DFT results

BiInO2 (space group P63/mmc) was studied in r2SCAN, where its volume equals 16.8 Å³ per atom.

AgZnInSe3 (space group Cm) was studied in Boltzmann equation in r2SCAN, where its share of the lattice thermal conductivity that is tunnelling between modes at 300 K by the Boltzmann equation in r2SCAN equals 5.46 %, its ratio of the best direction's lattice thermal conductivity to the worst's at 300 K by the Boltzmann equation in r2SCAN equals 1.37, its lattice thermal conductivity in its worst direction at 300 K by the Boltzmann equation in r2SCAN equals 1.55 W/(m K), its mean width of the phonons, as a share of their frequency, at 300 K by the Boltzmann equation in r2SCAN equals 4.19 % and its mean lattice thermal conductivity at 300 K by the Boltzmann equation in r2SCAN equals 1.79 W/(m K).

monoclinic ZrO2 (space group P21/c) was studied in strained cells' stresses (r2SCAN), where its longitudinal modulus, as AMSET was given it equals 312 GPa.

Nd₂O₂(CO₃) (space group Cmcm) was studied in HSE06, where its lattice thermal conductivity in its best direction at 300 K by the Boltzmann equation in HSE06 equals 3.63 W/(m K).

Within r2SCAN, Tl2SnO3 (space group Pnma) is found to have a density of 9.10 g/cm³, an energy above competing phases of -27 meV/atom and a cohesive energy of 3.95 eV/atom.

BiGaTeO₆ (space group P312) was studied in r2SCAN, where its lattice thermal conductivity in its best direction at 300 K by the Boltzmann equation in r2SCAN equals 5.93 W/(m K) and its rise in the lattice thermal conductivity in r2SCAN at 300 K with one isotope of each element equals 0.44 %.

Within r2SCAN+rVV10, Zn₃SeS₂ (space group Cc) is found to have a magnetic moment of 0.00 μB per atom.

Within phonons alone in r2SCAN, at 300 K, Sc₂AsS (space group R3̄m) is found to have a mean free path of electrons at 300 K in r2SCAN, with any correction for spin-orbit coupling of 8.0 nm and a phonon-limited resistivity at 300 K in r2SCAN, with any correction for spin-orbit coupling of 18.29 μΩ cm.

As measured, MgWO4 (P2/c) has a static permittivity of 18 (298 K, eps22 component, 5-500 kHz). Within HSE06, wolframite-type MgWO₄ (space group P2/c) is found to have a static dielectric constant of 13.5.

Sc2W3O12 (space group Pbcn) was studied in r2SCAN with independent particles and HSE06's gap, where its Abbe number equals 33.7, its spread of the onset of absorption between polarisations equals 0.04 eV, its electronic permittivity by independent particles equals 3.17, its limiting solar efficiency of a film 500 nm thick equals 0.0 % and its absorption coefficient at 589 nm equals 0.00 per μm.

LuIrSn (space group P6̄2m) was studied in r2SCAN, where its density equals 13.30 g/cm³, its energy above competing phases equals -88 meV/atom, its cohesive energy equals 5.79 eV/atom and its states at Fermi level equals 0.56 per eV per atom.

SrLa₂Te₄ (space group I4̄2d) was studied in r2SCAN, where its volume equals 33.7 Å³ per atom.

Bi₃MgO₇ (space group Pnma) was studied in r2SCAN, where its formation energy equals -1.30 eV per atom.

Within r2SCAN, Sr₂LaN₂ (space group R3̄m) is found to have a bulk modulus of 42 GPa.

Within HSE06, LaCrSbO₆ (space group Cc) (temperature: 300) (remark: without scattering by spins) is found to have a lattice thermal conductivity in its best direction at 300 K by the Boltzmann equation in HSE06 of 4.62 W/(m K), a mean lattice thermal conductivity with one isotope of each element at 300 K by the Boltzmann equation in HSE06 of 4.26 W/(m K), a lattice thermal conductivity along a at 300 K by the Boltzmann equation in HSE06 of 4.62 W/(m K), a lattice thermal conductivity along b at 300 K by the Boltzmann equation in HSE06 of 4.38 W/(m K) and a lattice thermal conductivity along c at 300 K by the Boltzmann equation in HSE06 of 3.76 W/(m K).

CdBe2Te3 (space group Cc) was studied in HSE06, where its computed least direct gap equals 2.98 eV, its density equals 5.46 g/cm³ and its energy above competing phases equals 40 meV/atom.

Within Boltzmann equation in the hybrid HSE06, Cd₂Ge₂AsP₃ (space group C2) is found to have a share of the lattice thermal conductivity that is tunnelling between modes at 300 K by the Boltzmann equation in HSE06 of 0.44 %, a ratio of the best direction's lattice thermal conductivity to the worst's at 300 K by the Boltzmann equation in HSE06 of 1.11, a lattice thermal conductivity in its worst direction at 300 K by the Boltzmann equation in HSE06 of 11.03 W/(m K), a mean width of the phonons, as a share of their frequency, at 300 K by the Boltzmann equation in HSE06 of 0.78 % and a mean lattice thermal conductivity in HSE06 at 300 K of 11.52 W/(m K).

Within r2SCAN, YReO4 (space group Cmcm) (remark: the magnetic order is undecided) is found to have a largest atomic moment of 0.26 μB, a magnetisation of 0.00 T, a size of the spin polarisation at Fermi level of 0.00 % and a lead of parallel spins over the best other order of -1 meV per magnetic atom.

AgCd2AlS4 (space group Pmn21) (temperature: 300) was studied in Boltzmann equation in r2SCAN, where its mean lattice thermal conductivity at 300 K by the Boltzmann equation in r2SCAN equals 1.79 W/(m K), its lattice thermal conductivity in its worst direction at 300 K by the Boltzmann equation in r2SCAN equals 1.59 W/(m K), its ratio of the best direction's lattice thermal conductivity to the worst's at 300 K by the Boltzmann equation in r2SCAN equals 1.20, its mean width of the phonons, as a share of their frequency, in r2SCAN at 300 K equals 2.9 % and its share of the lattice thermal conductivity that is tunnelling between modes in r2SCAN at 300 K equals 6.09 %.

ZrCu2Si2 (space group I4/mmm) was studied in r2SCAN, where its volume equals 14.2 Å³ per atom.

Within r2SCAN, Y₄PtTe (space group Pnma) is found to have a root-mean-square Fermi velocity of 2.40 10⁵ m/s, a plasma frequency along a of 1.24 eV, a plasma frequency along b of 3.21 eV and a plasma frequency along c of 0.92 eV.

Within Boltzmann equation in r2SCAN+U, Li5NiMn2O8 (space group C2/m) is found to have a share of the lattice thermal conductivity that is tunnelling between modes at 300 K by the Boltzmann equation in r2SCAN+U of 16.21 % and a mean width of the phonons, as a share of their frequency, at 300 K by the Boltzmann equation in r2SCAN+U of 7.42 %.

Within linear response in r2SCAN, Zr₃SiC₂ (space group P6₃/mmc) is found to have an electron-phonon coupling λ of 0.58.

Within HSE06, CaIn2N2 (space group R-3m) is found to have a computed least direct gap of 1.31 eV.

Within r2SCAN, an AgCu₂NbSe₄(101) slab (space group P4̄2m) is found to have a surface energy of 0.53 J/m².

Ir₂B (space group P6₃/mmc) was studied in rev-vdW-DF2, where its density equals 18.35 g/cm³, its energy above competing phases equals 30 meV/atom and its states at Fermi level equals 0.63 per eV per atom.

Within r2SCAN, a CdGa₄As₄S(112̄0) slab (space group R3m) is found to have a surface energy of 0.65 J/m².

a MgBe₂N₂(001) slab (space group I4/mcm) was studied in r2SCAN+rVV10, where its surface energy equals 0.71 J/m².

When HgTeO3 (phase not stated) is measured, the density is 7.66 g/cm³. HgTeO₃ (space group P1̄) was studied in r2SCANh, where its computed least direct gap equals 3.68 eV, its density equals 7.90 g/cm³ and its energy above competing phases equals 15 meV/atom.

Ge₄SeS₃ (space group P1̄) (temperature: 600, bands: hse06, doping: 19) was studied in Boltzmann transport at a constant relaxation time (r2SCAN's bands fitted to HSE06's, with spin-orbit coupling), where its Seebeck coefficient with 10¹⁹ electrons per cm³ at 600 K from the bands alone equals -462 μV/K, its conductivity mass with 10¹⁹ electrons per cm³ at 600 K equals 0.44 mₑ, its complexity factor with 10¹⁹ electrons per cm³ at 600 K equals 8.4, its peak power factor with electrons at 600 K for 10 fs equals 59.7 μW/(cm K²), its peak power factor with electrons at 600 K for 10 fs along the best axis equals 91.7 μW/(cm K²) and its ratio of the best axis's peak power factor with electrons at 600 K to the worst axis's at that doping equals 2.7.

Within r2SCAN+U, CaAgVO₄ (space group Pnma) is found to have a density of 4.50 g/cm³ and an energy above competing phases of -9 meV/atom.

Sc₅AsS₄ (space group Immm) was studied in linear response in r2SCAN, where its electron-phonon coupling λ equals 0.64.